Computed values

[r2SCAN+rVV10] Pd4CuIn (C2/m, #12): formation energy = -0.33 eV/atom
[SOGGA] Li3MnO4 (Pmn21, #31): formation energy = -1.89 eV/atom